Simulation summary

formula & space group & system & theory & computed lowest direct band-gap energy E_dir [eV] \\
\hline
Li2O & P42/mnm & (001) surface, 4.6 Å film & GW (G0W0 from PBEsol) & 5.325 \\